{"formula": "Y3NiLiCuAl3", "sg": "P-62c, hexagonal", "case": "(0001) biaxial strain, ε = +2.4%", "xc": "BEEF-vdW", "density of electronic states g(E) within roughly 0.4 eV on either side of the Fermi level [states/eV per atom]": 0.811}
{"formula": "BaPd3Ge", "sg": "I4mm, tetragonal", "xc": "MS-B86bl", "remark": "doubtful: it includes the strain energy of another functional's geometry", "E_form [eV atom⁻¹]": -0.61}
{"formula": "Ta2Nb2C3", "sg": "C2/m, monoclinic", "xc": "PET-MAD-S 1.6 (machine-learned potential)", "G_H [GPa]": 123.4, "Young's modulus E in the Hill approximation [GPa]": 312.8, "Poisson's ratio from the Hill-averaged bulk and shear moduli": 0.267, "polycrystalline longitudinal sound velocity [km s⁻¹]": 5.928, "speed of sound (shear waves, polycrystal) [km s⁻¹]": 3.341, "Debye temperature derived from elastic moduli [K]": 476.5}
{"formula": "Ru3Ni3Ge2Si2", "sg": "Cm, monoclinic", "case": "(010) biaxial strain, ε = +1%", "xc": "GGA-PBEsol", "density of electronic states g(E) within roughly 0.2 eV on either side of the Fermi level [states/eV per atom]": 0.703, "E_strain [meV atom⁻¹]": 1.869, "⟨σ_∥⟩ (tension positive) [GPa]": 2.158}